Simulation summary

GGA-PBEsol predicts that the (010) surface of Au3In2Sb (C2/m) (7.9 Å film) has a surface energy of 0.4 J/m².
PET-MAD-S 1.6+D3(BJ) (machine-learned potential) gives ordered Cd0.2Hg0.8Se0.8Te0.2(010) surface (Imm2) (9.0 Å thick film) a surface energy of 0.3 J/m².
GGA-PBE gives zinc-blende aluminium arsenide(110) surface (F-43m) (10.0 Å thick film) (remark: doubtful: it includes the strain energy of another functional's geometry) a surface energy of 0.8 J/m².
PW91 gives ordered Mg0.25Cd0.5Zn0.25S(11-20) surface (P3m1) (8.0 Å thick film) (remark: doubtful: it includes the strain energy of another functional's geometry) a surface energy of 0.4 J/m².
As measured, Pt (Fm-3m) has a mean surface energy of 2.28 J/m² (solid at melting point). r2SCAN+SOC predicts that platinum(001) surface (Fm-3m) (7.9 Å thick film) has a surface energy of 2.1 J/m².
PET-OMat-S (machine-learned potential) predicts that CaNi2Si2(100) surface (I4/mmm) (6.0 Å thick film) has a surface energy of 1.3 J/m².
GGA-PBE predicts that the (11-20) surface of MgSiN2 (P3m1) (4.7 Å film) has a surface energy of 1.2 J/m².
r²SCAN predicts that the (010) surface of Ga2AlAs3 (Imm2) (12.1 Å film) (remark: doubtful: it includes the strain energy of another functional's geometry) has a surface energy of 0.7 J/m².
PET-MAD-S 1.6 (machine-learned potential) predicts that Bi3Na(0001) surface (P63/mmc) (11.2 Å thick film) has a surface energy of 0.3 J/m².
SevenNet-l3i5 (machine-learned potential) gives the (100) surface of Na3HF2 (C2/m) (10.0 Å film) a surface energy of 0.5 J/m².
PET-OMat-S (machine-learned potential) predicts that NRuW(100) surface (P4/nmm) (5.6 Å thick film) has a surface energy of 2.4 J/m².
When the (110) surface of ZnTe (F-43m) is measured, the surface energy is 0.56 J/m² ((110) face, fracture energy, fracture experiments). GGA-PBEsol predicts that cubic zinc telluride(110) surface (6.6 Å thick film) (remark: doubtful: it includes the strain energy of another functional's geometry) has a surface energy of 0.4 J/m².
LDA gives the (001) surface of Sr2AuC (Cmcm) (12.5 Å film) (remark: doubtful: it includes the strain energy of another functional's geometry) a surface energy of 0.7 J/m².
GGA-PBEsol predicts that GeSi3TaW(010) surface (Amm2) (9.2 Å thick film) has a surface energy of 2.3 J/m².
PW91+U predicts that CdMnTe3Zn(010) surface (Imm2) (8.8 Å thick film) (remark: doubtful: it includes the strain energy of another functional's geometry) has a surface energy of 0.2 J/m².
GGA-PBEsol predicts that rock-salt yttrium monosulphide(001) surface (16.4 Å thick film) has a surface energy of 0.7 J/m².